Simulation summary

Compound & Symmetry & Functional & Remark & Formation energy [eV per atom] & measured \\
\hline
Na3SbS3 & R3c & PBEsol & - & -0.88 & - \\
HfSiGe$_2$ & Pm, no. 6 & LDA & doubtful: the cell's symmetry or starting geometry may have kept it from a lower structure & 0.03 & - \\
PbCrO4 & P21/c & PBE+U & - & -1.74 & formation enthalpy -930.9 kJ/mol (298.15 K) \\
intermetallic Fe$_3$Co$_3$Pt$_2$ & Pmmm, no. 47 & r2SCAN & doubtful: it includes the strain energy of another functional's geometry & -0.18 & - \\
AlGa3N2Sb2 & Cm & MACE-MPA-0 (machine-learned potential) & - & -0.06 & - \\
LiAuB$_2$Si$_2$ & P$\bar{3}$m1, no. 164 & TPSS & doubtful: it includes the strain energy of another functional's geometry & 0.17 & - \\
cerium tin oxide Ce$_3$SnO$_8$ & P4/mmm, no. 123 & PBE & - & -2.89 & - \\
strontium zirconium lead oxide Sr$_2$ZrPbO$_6$ & I4/m, no. 87 & PBE & doubtful: it includes the strain energy of another functional's geometry & -2.49 & - \\
LiAg2SbI6 & P4/m & PBE & - & -0.33 & - \\
Y$_3$C$_2$I & P$\bar{3}$m1, no. 164 & PBE & - & -0.72 & - \\
NbTiSi2 & Cmmm & PBEsol & - & -0.50 & - \\
TaWCr2N2 & P4mm & PET-OMat-S (machine-learned potential) & - & -0.47 & - \\
Hf$_3$Co$_3$Ge$_2$Si & P$\bar{6}$2m, no. 189 & PBE & doubtful: it includes the strain energy of another functional's geometry & -0.64 & - \\
Zn3TeO6 & R3 & LDA & doubtful: it includes the strain energy of another functional's geometry & -1.61 & - \\
lead mercury zinc sulfide PbHg$_2$Zn$_2$S$_5$ & Imm2, no. 44 & MACE-MPA-0 (machine-learned potential) & - & -0.42 & - \\
niobium(V) oxide & I4/mmm, no. 139 & PBEsol & - & -2.67 & Nb2O5 (phase not stated): formation enthalpy -462.96 kcal/mol (298 K) \\
Ti$_2$Si$_3$C$_3$Sn$_2$ & R3m, no. 160 & PBEsol & doubtful: it includes the strain energy of another functional's geometry & 0.33 & - \\
In$_2$SeS & Pmn2$_1$, no. 31 & PBE & - & -0.49 & - \\
Heusler Ni2FeSi & Fm-3m & PBE & - & -0.29 & - \\
tantalum molybdenum selenide TaMoSe$_4$ & P$\bar{3}$m1, no. 164 & PET-OMat-S (machine-learned potential) & doubtful: it includes the strain energy of another functional's geometry & -0.71 & - \\
lithium cobalt germanide LiCo$_4$Ge$_6$ & I$\bar{4}$2m, no. 121 & PBE & - & -0.26 & - \\
Ti$_5$Mo$_2$C$_3$N$_4$ & Cm, no. 8 & PBE & doubtful: it includes the strain energy of another functional's geometry & -1.11 & - \\
Nb$_3$AsP$_2$ & Cc, no. 9 & LDA & - & -1.00 & - \\
LiAgCl2 & P4/mmm & PET-OMat-S (machine-learned potential) & - & -1.24 & - \\
strontium lead titanium oxide Sr$_2$PbTiO$_6$ & P4/mmm, no. 123 & TPSS & - & -2.40 & - \\
intermetallic VMn$_2$Hf & Fm$\bar{3}$m, no. 225 & MACE-MPA-0 (machine-learned potential) & - & -0.19 & - \\
yttrium telluride Y$_4$Te$_3$ & R$\bar{3}$m, no. 166 & r2SCAN & doubtful: it includes the strain energy of another functional's geometry & -1.30 & - \\
cadmium zinc sulfide CdZnS$_2$ & R3m, no. 160 & PET-MAD-S 1.6 (machine-learned potential) & - & -0.89 & - \\
MoSiC$_2$ & P3m1, no. 156 & PBE & - & 0.19 & - \\
HfCoSiGe & Pm, no. 6 & r2SCAN & doubtful: it includes the strain energy of another functional's geometry & -0.28 & - \\
GeSSe & Pc & LDA & doubtful: it includes the strain energy of another functional's geometry & -0.29 & - \\
ZrTa2C3 & P21/m & r2SCAN & - & -0.88 & - \\